Simulation summary

AgCdBr3 (R3c)
functional: a learned potential, at 300 K with vibrations, on a structure that the potential relaxed and DFT didn't
V(300 K) from an ML potential including phonons: 27.16 Å3/atom

LiAcAsH (P-6m2)
functional: HSE06
E_f: -1.2 eV atom⁻¹

In6WO12 (R-3)
functional: HSE06
calculated electronic band gap: 3.7 eV

MoAs2 (C2/m)
functional: PBEsol
smallest principal value of the phonon-limited resistivity tensor at 300 K: 28.78 uOhm cm
ratio of the largest to the smallest principal resistivity: 4.04
Ziman resistivity ρe-ph at T = 77 K: 6.63 uOhm cm
phonon-limited TCR at 300 K: 0.37 % per K
Drude relaxation time at 300 K: 11.1 fs
plasma frequency (PBEsol): 2.93 eV

PbBiO2I (I4mm)
functional: r²SCAN+rVV10
E_f: -1.3 eV atom⁻¹

KSnSb (P6_3mc)
functional: r²SCAN+rVV10
mh* along the heaviest direction: 2.13 m₀
energy separation between the highest and second-highest valence bands at the VBM k-point: 0.69 eV
smallest splitting between the lowest and next conduction bands near the conduction band minimum: 0.63 eV
minimum energy spacing between the highest and second-highest valence bands near the band edge: 0.52 eV
hole Fermi surface complexity factor: 7.4

1T-TiSe2 (P-3m1)
functional: r2SCAN
ρ: 4.93 g/cm3
E_compound − E_competing phases: -47 meV atom⁻¹
E_coh per atom: 4.54 eV atom⁻¹
total density of states (TDOS) at EF: 0.15 per eV per atom
measured: density 5.26 g/cm³ (hexagonal), cohesive energy 4.49 eV per atom (heats of formation)

NaLaOS (P4/nmm)
functional: r²SCAN+rVV10
volume per atom: 20 Å3/atom

W2CrNiB3 (Cmcm)
functional: r²SCAN+rVV10
E_f: -0.4 eV atom⁻¹

Rb4Ta3SbO12 (R-3m)
functional: r2SCAN
ρ: 6.54 g/cm3
E_compound − E_competing phases: 11 meV atom⁻¹
E_coh per atom: 5.74 eV atom⁻¹

BiSbTeSe2 (R3m)
functional: r²SCAN+rVV10
ρ: 6.83 g/cm3
E_compound − E_competing phases: 51 meV atom⁻¹
E_coh per atom: 2.92 eV atom⁻¹

Li2MgSnSe4 (Pmn21)
functional: r²SCAN+rVV10
E_f: -1.1 eV atom⁻¹